Calculated properties

We ran DFT-r2SCAN on Al substituting for Hg (next to 1 S and 3 Se) in Cd4Hg2S5Se (P3m1) (1 in 6) and found that its substitution energy is -1.4 eV.